Calculated properties

Q: What does r2SCAN give for Cl4MgZn (I-4, tetragonal)?
A: The static dielectric constant is 4.4.

Task: estimate the r2SCAN result for Ba2O6SrW (Fm-3m, cubic) (on the lattice of Ba2SrSeO6).
Answer: static dielectric constant 41.0